Relaxed structures from a DFT study of Fe on Zr's site in ZrN (Fm-3m)

They can include metastable forms and reference structures, such as a clean host or a free molecule. Learned potentials proposed many of the starting structures, and made any amorphous part.

A periodic cell (FeN64Zr63, net moment 2.3 μB), relaxed in PBEsol:
128
Lattice="0 9.1045 9.1045 9.1045 0 9.1045 9.1045 9.1045 0" pbc="T T T"
Zr 4.546 4.55 0.006
Fe 0.309 0.312 0.305
N 2.283 2.286 2.285
N 4.55 4.553 2.27
Zr 6.832 4.56 2.271
N 6.824 6.827 2.273
N 9.093 9.096 2.309
Zr 4.54 4.544 4.544
N 9.1 6.833 4.531
N 6.829 9.103 4.53
N 11.378 9.104 4.531
N 9.101 11.381 4.532
Zr 4.545 0.01 4.551
N 4.55 2.272 4.551
Zr 6.823 2.271 4.556
Zr 0.007 4.549 4.551
N 2.269 4.553 4.551
N 6.826 4.554 4.552
N 4.55 6.83 4.552
Zr 6.825 6.832 4.551
Zr 11.377 6.827 4.556
Zr 9.111 9.114 4.577
Zr 6.82 11.377 4.556
Zr 11.383 11.383 4.565
N 6.823 2.274 6.825
N 9.1 4.532 6.831
N 4.551 4.554 6.829
Zr 6.834 4.557 6.829
Zr 11.368 4.561 6.824
N 2.271 6.827 6.824
Zr 4.554 6.834 6.834
N 6.82 6.823 6.82
Zr 9.094 6.825 6.824
N 11.38 6.826 6.824
Zr 13.658 6.834 6.833
N 4.529 9.103 6.831
Zr 6.825 9.098 6.819
N 9.097 9.101 6.83
Zr 11.371 9.096 6.823
N 13.666 9.103 6.831
Zr 4.558 11.375 6.828
N 6.823 11.383 6.824
Zr 9.091 11.378 6.827
N 11.378 11.381 6.828
Zr 13.662 11.374 6.831
Zr 6.834 13.661 6.829
N 9.099 13.671 6.831
Zr 11.367 13.664 6.827
N 9.092 2.314 9.093
N 6.829 4.533 9.101
N 11.378 4.534 9.102
Zr 9.111 4.576 9.108
N 4.528 6.833 9.101
Zr 6.815 6.822 9.098
N 9.097 6.831 9.1
Zr 11.38 6.826 9.096
N 13.666 6.833 9.101
Zr 15.962 6.865 9.098
N 2.31 9.096 9.093
Zr 4.572 9.114 9.108
N 6.827 9.101 9.1
Zr 9.105 9.108 9.103
N 11.352 9.106 9.104
Zr 13.593 9.111 9.107
N 15.884 9.099 9.097
Zr 15.945 11.342 9.096
N 4.53 11.381 9.102
Zr 6.819 11.381 9.096
N 9.102 11.356 9.104
Zr 11.383 11.384 9.093
N 13.666 11.375 9.103
Zr 9.109 13.596 9.107
Zr 13.645 13.649 9.109
N 6.829 13.669 9.101
N 11.372 13.669 9.103
N 9.096 15.888 9.097
Zr 11.342 15.951 9.096
Zr 15.953 9.095 11.341
Zr 18.195 11.352 11.349
Zr 9.091 15.954 11.337
N 9.1 4.534 11.379
Zr 6.828 4.56 11.376
Zr 11.374 4.57 11.382
Zr 4.557 6.829 11.371
N 6.823 6.826 11.382
Zr 9.092 6.829 11.376
N 11.378 6.831 11.38
Zr 13.662 6.832 11.371
N 4.531 9.104 11.379
Zr 6.829 9.096 11.381
N 9.101 9.105 11.352
Zr 11.373 9.092 11.384
N 13.665 9.105 11.373
Zr 4.567 11.381 11.377
N 6.827 11.382 11.38
Zr 9.088 11.38 11.38
N 11.376 11.38 11.377
Zr 13.662 11.379 11.376
N 15.933 11.381 11.38
N 9.101 13.67 11.373
Zr 11.372 13.665 11.38
N 13.652 13.656 11.374
N 11.377 15.937 11.38
Zr 11.346 18.199 11.352
Zr 9.109 9.112 13.596
Zr 13.643 13.648 13.648
Zr 6.825 6.832 13.657
N 9.099 6.832 13.668
Zr 11.376 6.83 13.66
N 6.829 9.102 13.668
N 11.373 9.105 13.669
Zr 13.646 9.113 13.65
N 9.101 11.376 13.668
Zr 11.381 11.381 13.661
N 13.652 11.377 13.654
Zr 9.11 13.65 13.65
N 11.373 13.656 13.654
N 15.932 13.659 13.658
N 13.656 15.936 13.658
N 9.095 9.099 15.892
Zr 11.334 9.096 15.948
N 11.378 11.381 15.934
N 13.656 13.66 15.934
N 15.927 15.93 15.928
Zr 9.091 11.341 15.952
Zr 18.197 15.97 15.97
Zr 15.97 18.202 15.965
Zr 11.353 11.354 18.2

A periodic cell (FeN64Zr63, net moment 3.1 μB), relaxed in PBEsol:
128
Lattice="0 9.1045 9.1045 9.1045 0 9.1045 9.1045 9.1045 0" pbc="T T T"
Fe 0.023 0.023 0.023
Zr 2.249 2.249 0.002
Zr 4.555 4.555 0.002
Zr 6.859 6.859 0.002
Zr 2.249 0.002 2.249
Zr 0.002 2.249 2.249
Zr 9.106 6.858 2.249
Zr 6.858 9.106 2.249
N 2.275 2.275 2.275
N 4.554 4.554 2.275
N 6.833 6.833 2.275
N 9.106 9.106 2.297
N 9.106 6.835 4.539
N 6.835 9.106 4.539
N 11.378 9.106 4.539
N 9.106 11.378 4.539
Zr 4.555 0.002 4.555
N 4.554 2.275 4.554
Zr 0.002 4.555 4.555
N 2.275 4.554 4.554
Zr 4.555 4.555 4.555
N 6.833 4.554 4.554
Zr 9.106 4.554 4.554
N 4.554 6.833 4.554
Zr 6.834 6.834 4.552
Zr 11.379 6.834 4.553
Zr 4.554 9.106 4.554
Zr 9.106 9.106 4.591
Zr 6.834 11.379 4.553
Zr 11.379 11.379 4.553
N 6.833 2.275 6.833
N 9.106 4.539 6.835
N 4.554 4.554 6.833
Zr 6.834 4.552 6.834
Zr 11.379 4.553 6.834
N 2.275 6.833 6.833
Zr 4.552 6.834 6.834
N 6.829 6.829 6.829
Zr 9.106 6.825 6.825
N 11.383 6.829 6.829
Zr 13.661 6.834 6.834
N 4.539 9.106 6.835
Zr 6.825 9.106 6.825
N 9.107 9.107 6.841
Zr 11.388 9.106 6.825
N 13.674 9.106 6.835
Zr 4.553 11.379 6.834
N 6.829 11.383 6.829
Zr 9.106 11.388 6.825
N 11.383 11.383 6.83
Zr 13.66 11.379 6.834
Zr 6.834 13.661 6.834
N 9.106 13.674 6.835
Zr 11.379 13.66 6.834
Zr 6.859 0.002 6.859
Zr 9.106 2.249 6.858
Zr 0.002 6.859 6.859
Zr 2.249 9.106 6.858
Zr 6.858 2.249 9.106
N 9.106 2.297 9.106
N 6.835 4.539 9.106
N 11.378 4.539 9.106
Zr 4.554 4.554 9.106
Zr 9.106 4.591 9.106
N 4.539 6.835 9.106
Zr 6.825 6.825 9.106
N 9.107 6.841 9.107
Zr 11.388 6.825 9.106
N 13.674 6.835 9.106
Zr 2.249 6.858 9.106
N 2.297 9.106 9.106
Zr 4.591 9.106 9.106
N 6.841 9.107 9.107
Zr 9.106 9.106 9.106
N 11.37 9.107 9.107
Zr 13.62 9.106 9.106
N 15.918 9.106 9.106
N 4.539 11.378 9.106
Zr 6.825 11.388 9.106
N 9.107 11.37 9.107
Zr 11.388 11.388 9.106
N 13.674 11.378 9.106
Zr 9.106 13.62 9.106
N 6.835 13.674 9.106
N 11.378 13.674 9.106
N 9.106 15.918 9.106
N 9.106 4.539 11.378
Zr 6.834 4.553 11.379
Zr 11.379 4.553 11.379
Zr 4.553 6.834 11.379
N 6.829 6.829 11.383
Zr 9.106 6.825 11.388
N 11.383 6.83 11.383
Zr 13.66 6.834 11.379
N 4.539 9.106 11.378
Zr 6.825 9.106 11.388
N 9.107 9.107 11.37
Zr 11.388 9.106 11.388
N 13.674 9.106 11.378
Zr 4.553 11.379 11.379
N 6.83 11.383 11.383
Zr 9.106 11.388 11.388
N 11.383 11.383 11.383
Zr 13.66 11.379 11.379
N 15.938 11.38 11.38
Zr 6.834 13.66 11.379
N 9.106 13.674 11.378
Zr 11.379 13.66 11.379
N 13.659 13.659 11.379
N 11.38 15.938 11.38
Zr 9.106 9.106 13.62
Zr 6.834 6.834 13.661
N 9.106 6.835 13.674
Zr 11.379 6.834 13.66
N 6.835 9.106 13.674
N 11.378 9.106 13.674
Zr 6.834 11.379 13.66
N 9.106 11.378 13.674
Zr 11.379 11.379 13.66
N 13.659 11.379 13.659
N 11.379 13.659 13.659
Zr 13.659 13.659 13.659
N 15.938 13.659 13.659
N 13.659 15.938 13.659
N 9.106 9.106 15.918
N 11.38 11.38 15.938
N 13.659 13.659 15.938
N 15.937 15.937 15.937

A periodic cell (FeN64Zr63, net moment 3.2 μB), relaxed in r2SCAN:
128
Lattice="0 9.1718 9.1718 9.1718 0 9.1718 9.1718 9.1718 0" pbc="T T T"
Fe 0 0 0
Zr 2.263 2.263 0
Zr 4.586 4.586 0
Zr 6.908 6.908 0
Zr 2.263 0 2.263
Zr 0 2.263 2.263
N 2.291 2.291 2.291
N 4.586 4.586 2.29
N 6.881 6.881 2.291
Zr 9.172 6.908 2.263
Zr 6.908 9.172 2.263
N 9.172 9.172 2.315
Zr 4.586 0 4.586
N 4.586 2.29 4.586
Zr 0 4.586 4.586
N 2.29 4.586 4.586
Zr 4.586 4.586 4.586
N 6.882 4.586 4.586
Zr 9.172 4.586 4.586
N 4.586 6.882 4.586
Zr 6.883 6.883 4.586
N 9.172 6.884 4.568
Zr 11.46 6.883 4.586
Zr 4.586 9.172 4.586
N 6.884 9.172 4.568
Zr 9.172 9.172 4.629
N 11.46 9.172 4.568
Zr 6.883 11.46 4.586
N 9.172 11.46 4.568
Zr 11.46 11.46 4.586
Zr 6.908 0 6.908
N 6.881 2.291 6.881
Zr 9.172 2.263 6.908
N 4.586 4.586 6.882
Zr 6.883 4.586 6.883
N 9.172 4.568 6.884
Zr 11.46 4.586 6.883
Zr 0 6.908 6.908
N 2.291 6.881 6.881
Zr 4.586 6.883 6.883
N 6.878 6.878 6.878
Zr 9.172 6.872 6.872
N 11.465 6.878 6.878
Zr 13.758 6.883 6.883
Zr 2.263 9.172 6.908
N 4.568 9.172 6.884
Zr 6.872 9.172 6.872
N 9.172 9.172 6.893
Zr 11.471 9.172 6.872
N 13.775 9.172 6.884
Zr 4.586 11.46 6.883
N 6.878 11.465 6.878
Zr 9.172 11.471 6.872
N 11.465 11.465 6.878
Zr 13.758 11.46 6.883
Zr 6.883 13.758 6.883
N 9.172 13.775 6.884
Zr 11.46 13.758 6.883
Zr 6.908 2.263 9.172
N 9.172 2.315 9.172
Zr 4.586 4.586 9.172
N 6.884 4.568 9.172
Zr 9.172 4.629 9.172
N 11.46 4.568 9.172
Zr 2.263 6.908 9.172
N 4.568 6.884 9.172
Zr 6.872 6.872 9.172
N 9.172 6.893 9.172
Zr 11.471 6.872 9.172
N 13.775 6.884 9.172
N 2.315 9.172 9.172
Zr 4.629 9.172 9.172
N 6.893 9.172 9.172
Zr 9.172 9.172 9.172
N 11.45 9.172 9.172
Zr 13.715 9.172 9.172
N 16.028 9.172 9.172
N 9.172 11.45 9.172
N 4.568 11.46 9.172
Zr 6.872 11.471 9.172
Zr 11.471 11.471 9.172
N 13.775 11.46 9.172
Zr 9.172 13.715 9.172
N 6.884 13.775 9.172
N 11.46 13.775 9.172
N 9.172 16.028 9.172
N 9.172 9.172 11.45
Zr 6.883 4.586 11.46
N 9.172 4.568 11.46
Zr 11.46 4.586 11.46
Zr 4.586 6.883 11.46
N 6.878 6.878 11.465
Zr 9.172 6.872 11.471
N 11.465 6.878 11.465
Zr 13.758 6.883 11.46
N 4.568 9.172 11.46
Zr 6.872 9.172 11.471
Zr 11.471 9.172 11.471
N 13.775 9.172 11.46
Zr 4.586 11.46 11.46
N 6.878 11.465 11.465
Zr 9.172 11.471 11.471
N 11.465 11.465 11.465
Zr 13.758 11.46 11.46
N 16.052 11.463 11.463
Zr 6.883 13.758 11.46
N 9.172 13.775 11.46
Zr 11.46 13.758 11.46
N 13.758 13.758 11.462
N 11.463 16.052 11.463
Zr 9.172 9.172 13.715
Zr 6.883 6.883 13.758
N 9.172 6.884 13.775
Zr 11.46 6.883 13.758
N 6.884 9.172 13.775
N 11.46 9.172 13.775
Zr 6.883 11.46 13.758
N 9.172 11.46 13.775
Zr 11.46 11.46 13.758
N 13.758 11.462 13.758
N 11.462 13.758 13.758
Zr 13.758 13.758 13.758
N 16.054 13.758 13.758
N 13.758 16.054 13.758
N 9.172 9.172 16.028
N 11.463 11.463 16.052
N 13.758 13.758 16.054
N 16.053 16.053 16.053

A periodic cell (FeN64Zr63, net moment 3.1 μB), relaxed in RPBE:
128
Lattice="0 9.2373 9.2373 9.2373 0 9.2373 9.2373 9.2373 0" pbc="T T T"
Fe -0.001 -0.001 -0.001
Zr 2.279 2.279 0
Zr 4.619 4.619 0
Zr 6.958 6.958 0
Zr 2.279 0 2.279
Zr 0 2.279 2.279
N 2.307 2.307 2.307
N 4.619 4.619 2.306
N 6.93 6.93 2.307
Zr 9.237 6.959 2.279
Zr 6.959 9.237 2.279
N 9.237 9.237 2.342
Zr 4.619 0 4.619
N 4.619 2.306 4.619
Zr 0 4.619 4.619
N 2.306 4.619 4.619
Zr 4.619 4.619 4.619
N 6.931 4.619 4.619
Zr 9.237 4.619 4.619
N 4.619 6.931 4.619
Zr 6.932 6.932 4.618
N 9.237 6.933 4.602
Zr 11.542 6.932 4.618
Zr 4.619 9.237 4.619
N 6.933 9.237 4.602
N 11.541 9.237 4.602
Zr 6.932 11.542 4.618
N 9.237 11.541 4.602
Zr 11.542 11.542 4.618
Zr 9.237 9.237 4.664
N 6.93 2.307 6.93
N 4.619 4.619 6.931
Zr 6.932 4.618 6.932
N 9.237 4.602 6.933
Zr 11.542 4.618 6.932
N 2.307 6.93 6.93
Zr 4.618 6.932 6.932
N 6.927 6.927 6.927
Zr 9.237 6.922 6.922
N 11.547 6.927 6.927
Zr 13.857 6.932 6.932
N 4.602 9.237 6.933
Zr 6.922 9.237 6.922
N 9.237 9.237 6.943
Zr 11.553 9.237 6.922
N 13.872 9.237 6.933
Zr 4.618 11.542 6.932
N 6.927 11.547 6.927
N 11.547 11.547 6.927
Zr 13.857 11.542 6.932
Zr 9.237 11.553 6.922
Zr 6.932 13.857 6.932
N 9.237 13.872 6.933
Zr 11.542 13.857 6.932
Zr 6.958 0 6.958
Zr 9.237 2.279 6.959
Zr 0 6.958 6.958
Zr 2.279 9.237 6.959
Zr 6.959 2.279 9.237
N 9.237 2.342 9.237
Zr 4.619 4.619 9.237
N 6.933 4.602 9.237
N 11.541 4.602 9.237
Zr 9.237 4.664 9.237
N 4.602 6.933 9.237
Zr 6.922 6.922 9.237
N 9.237 6.943 9.237
Zr 11.553 6.922 9.237
N 13.872 6.933 9.237
Zr 2.279 6.959 9.237
N 2.342 9.237 9.237
Zr 4.664 9.237 9.237
N 6.943 9.237 9.237
Zr 9.237 9.237 9.237
N 11.532 9.237 9.237
Zr 13.81 9.237 9.237
N 16.133 9.237 9.237
N 4.602 11.541 9.237
N 9.237 11.532 9.237
N 13.872 11.542 9.237
Zr 6.922 11.553 9.237
Zr 11.553 11.553 9.237
Zr 9.237 13.81 9.237
N 6.933 13.872 9.237
N 11.542 13.872 9.237
N 9.237 16.133 9.237
Zr 6.932 4.618 11.542
N 9.237 4.602 11.541
Zr 11.542 4.618 11.542
Zr 4.618 6.932 11.542
N 6.927 6.927 11.547
N 11.547 6.927 11.547
Zr 13.857 6.932 11.542
N 4.602 9.237 11.541
N 9.237 9.237 11.532
N 13.872 9.237 11.542
Zr 4.618 11.542 11.542
N 6.927 11.547 11.547
N 11.547 11.547 11.547
Zr 13.857 11.542 11.542
N 16.168 11.544 11.544
Zr 6.932 13.857 11.542
N 9.237 13.872 11.542
Zr 11.542 13.857 11.542
N 13.856 13.856 11.543
N 11.544 16.168 11.544
Zr 9.237 6.922 11.553
Zr 6.922 9.237 11.553
Zr 11.553 9.237 11.553
Zr 9.237 11.553 11.553
Zr 9.237 9.237 13.81
Zr 6.932 6.932 13.857
N 9.237 6.933 13.872
Zr 11.542 6.932 13.857
N 6.933 9.237 13.872
N 11.542 9.237 13.872
Zr 6.932 11.542 13.857
N 9.237 11.542 13.872
Zr 11.542 11.542 13.857
N 13.856 11.543 13.856
N 11.543 13.856 13.856
Zr 13.856 13.856 13.856
N 16.169 13.856 13.856
N 13.856 16.169 13.856
N 9.237 9.237 16.133
N 11.544 11.544 16.168
N 13.856 13.856 16.169
N 16.168 16.168 16.168

A periodic cell (FeN64Zr63, net moment 3.2 μB), relaxed in PBEsol:
128
Lattice="0 9.1045 9.1045 9.1045 0 9.1045 9.1045 9.1045 0" pbc="T T T"
Fe 0.021 0.021 0.021
Zr 2.247 2.247 0
Zr 4.553 4.553 0
Zr 6.857 6.857 0
Zr 2.247 0 2.247
Zr 0 2.247 2.247
N 2.273 2.273 2.273
N 4.552 4.552 2.273
N 6.831 6.831 2.273
N 9.104 9.104 2.295
N 9.104 6.833 4.537
N 6.833 9.104 4.537
N 11.376 9.104 4.537
N 9.104 11.376 4.537
Zr 4.553 0 4.553
N 4.552 2.273 4.552
Zr 0 4.553 4.553
N 2.273 4.552 4.552
Zr 4.552 4.552 4.552
N 6.831 4.552 4.552
Zr 9.104 4.552 4.552
N 4.552 6.831 4.552
Zr 6.832 6.832 4.55
Zr 11.377 6.832 4.55
Zr 4.552 9.104 4.552
Zr 9.104 9.104 4.589
Zr 6.832 11.377 4.55
Zr 11.377 11.377 4.551
N 6.831 2.273 6.831
N 9.104 4.537 6.833
N 4.552 4.552 6.831
Zr 6.832 4.55 6.832
Zr 11.377 4.55 6.832
N 2.273 6.831 6.831
Zr 4.55 6.832 6.832
N 6.827 6.827 6.827
Zr 9.104 6.823 6.823
N 11.381 6.827 6.827
Zr 13.658 6.832 6.832
N 4.537 9.104 6.833
Zr 6.823 9.104 6.823
N 9.104 9.104 6.839
Zr 11.386 9.104 6.823
N 13.672 9.104 6.833
Zr 4.55 11.377 6.832
N 6.827 11.381 6.827
Zr 9.104 11.386 6.823
N 11.381 11.381 6.827
Zr 13.658 11.377 6.832
Zr 6.832 13.658 6.832
N 9.104 13.672 6.833
Zr 11.377 13.658 6.832
Zr 6.857 0 6.857
Zr 0 6.857 6.857
N 9.104 2.295 9.104
N 6.833 4.537 9.104
N 11.376 4.537 9.104
Zr 4.552 4.552 9.104
Zr 9.104 4.589 9.104
N 4.537 6.833 9.104
Zr 6.823 6.823 9.104
N 9.104 6.839 9.104
Zr 11.386 6.823 9.104
N 13.672 6.833 9.104
N 2.295 9.104 9.104
Zr 4.589 9.104 9.104
N 6.839 9.104 9.104
Zr 9.104 9.104 9.104
N 11.368 9.105 9.105
Zr 13.618 9.104 9.104
N 15.915 9.104 9.104
N 4.537 11.376 9.104
Zr 6.823 11.386 9.104
N 9.105 11.368 9.105
Zr 11.386 11.386 9.104
N 13.672 11.376 9.104
Zr 15.961 11.351 9.104
Zr 9.104 13.618 9.104
N 6.833 13.672 9.104
N 11.376 13.672 9.104
N 9.104 15.915 9.104
Zr 11.351 15.961 9.104
N 9.104 4.537 11.376
Zr 6.832 4.55 11.377
Zr 11.377 4.551 11.377
Zr 4.55 6.832 11.377
N 6.827 6.827 11.381
Zr 9.104 6.823 11.386
N 11.381 6.827 11.381
Zr 13.658 6.832 11.377
N 4.537 9.104 11.376
Zr 6.823 9.104 11.386
N 9.105 9.105 11.368
Zr 11.386 9.104 11.386
N 13.672 9.104 11.376
Zr 15.961 9.104 11.351
Zr 4.551 11.377 11.377
N 6.827 11.381 11.381
Zr 9.104 11.386 11.386
N 11.381 11.381 11.381
Zr 13.658 11.377 11.377
N 15.935 11.378 11.378
Zr 6.832 13.658 11.377
N 9.104 13.672 11.376
Zr 11.377 13.658 11.377
N 13.657 13.657 11.377
N 11.378 15.935 11.378
Zr 9.104 15.961 11.351
Zr 9.104 9.104 13.618
Zr 6.832 6.832 13.658
N 9.104 6.833 13.672
Zr 11.377 6.832 13.658
N 6.833 9.104 13.672
N 11.376 9.104 13.672
Zr 6.832 11.377 13.658
N 9.104 11.376 13.672
Zr 11.377 11.377 13.658
N 13.657 11.377 13.657
N 11.377 13.657 13.657
Zr 13.657 13.657 13.657
N 15.936 13.657 13.657
N 13.657 15.936 13.657
N 9.104 9.104 15.915
N 11.378 11.378 15.935
N 13.657 13.657 15.936
N 15.935 15.935 15.935
Zr 11.351 9.104 15.961
Zr 9.104 11.351 15.961
